Calculations on Cs2CaClI3 (space group Immm) with DFT-r2SCAN (remark: doubtful) yield a harmonic mean of the directional hole effective masses of 1.599 m₀.